Simulation summary

Formula  Case  Functional  Lowest Wiberg bond order from V to the ligand's O  Highest Wiberg bond order from V to the ligand's O  Wiberg bond index (WBI) of the V–oxo bond  Wiberg bond order between V and coordinated water
aqueous [VO(O2)2(H2O)]⁻  roughly pentagonal pyramidal, singlet, ligand bound by 4 O; ligand, in any protonation state: peroxide  ωB97M-V/SMD//B3LYP-D4 with no outer waters  0.67  0.72  1.89  0.28